Simulation summary

Within r2SCAN+rVV10, wurtzite Al0.75Sc0.25N with Mg on 2.08% of the cation sites and O on 2.08% of the anion sites (stress-free, one quasi-random Al35Sc12MgN47O cell, single domain) is found to have a clamped-ion e33 of -0.48 C/m2, an e33 (internal-strain contribution) of 2.79 C/m2 and an elastic stiffness coefficient C33, clamped-ion contribution of 385 GPa.
Pyridine adsorbed on bare ruthenium(0001) (lateral cell area: 1.01 nm²) was studied in r2SCAN+rVV10, where its shortest distance from the molecule's N to the surface's Ru equals 2.08 Å, its shortest distance from the molecule's C to the surface's Ru equals 2.15 Å, its largest C-N bond stretch on adsorption equals 4 % and its total Bader charge of the adsorbed molecule equals -0.53 e.
Within RPBE, Ni on Al's site paired with one Al vacancy in Ni5Al3 (Cmmm) (with the a axis shorter than b) (remark: the same calculation in r2SCAN missed its lab check on diffusion in compounds; a lower path may exist; a lower form of the defect may exist) is found to have an E_m (∥ a) of 1.83 eV, an activation energy for diffusion along a (formation + migration), stoichiometric crystal at 300 °C of 3.62 eV, a migration barrier along b of 1.79 eV and an E_f + E_m for diffusion along [010], stoichiometric crystal at 300 °C of 3.58 eV.
Within r²SCAN, an O atom (bonded to 1 In, 1 Ga and 2 Zn; to 1 In and 2 Zn without the defect; 2.93 Å from the defect) at interstitial H (charge -1; as H on metal; nearest metals Zn at 1.6 Å, Zn at 1.7 Å, Zn at 2.9 Å, Ga at 3.2 Å and In at 3.5 Å) in amorphous multicomponent oxide with In, Ga and Zn cations in a mole ratio of 1:1:4 (remark: such values missed their lab check; a learned potential made the glass; usually not the lowest form at this charge; includes a lasting rearrangement of the glass) is found to have a ¹⁷O quadrupolar coupling constant C_Q of 2.78 MHz and a η (EFG) of 0.85.
Within r2SCAN+rVV10, the reaction O-[C3H9Si]* + HfCl4 → O-HfCl3* + [C3H9Si]Cl at a full inhibitor layer of (dimethylamino)trimethylsilane (bound by SiMe3(NMe2) + H* → SiC3H9* + C2H7N; 2.0 per nm²) on OH/NH-covered β-Si3N4(0001), with 6.0 OH nm⁻² and 6.0 NH nm⁻² (lateral cell area: 1.50 nm²) (remark: not checked against measurements; the slab has a lower form) is found to have an E_TS relative to the separated reactants of 1.50 eV, an energy barrier with respect to the adsorbed state of 1.85 eV, a ΔE_rxn (separated reactants → adsorbed products) of 0.45 eV and a ΔE_rxn (separated reactants → separated products) of 0.64 eV.
Within LAK on r2SCAN geometries, an O atom (bonded to 3 In; 3.19 Å from the defect) at interstitial H (charge -1; as a hydroxyl; nearest metals In at 2.6 Å, In at 2.7 Å, In at 3.0 Å, In at 3.2 Å and In at 3.2 Å) in amorphous-phase In2O3 (remark: such values missed their lab check; a learned potential made the glass; it may ionize in a larger cell; metals trap two of the electrons, and in HSE06 such forms are almost never as stable as charge +1; includes a lasting rearrangement of the glass) is found to have a ¹⁷O quadrupolar coupling constant C_Q of 3.58 MHz.
Within r2SCAN+rVV10, a 5-atom Au cluster on Ta(110) (unreacted with the surface) (remark: this method missed its lab check) is found to have an energy of the heaped or upright form less the flat-lying form of 1.66 eV.
Within GGA-PBEsol, Co diffusion along the Σ5 (210)[001] symmetric tilt grain boundary in bcc Nb (remark: the same calculation in r2SCAN missed its lab check) is found to have a Q along [001] (formation + migration) of 1.26 eV.